Calculations on Ba2AgO6I (space group Fm-3m) with GGA-PBEsol yield a B0 of 103 GPa. Calculations on CsCl-type RuSi (space group Pm-3m) with GGA-PBEsol yield a B0 of 276 GPa.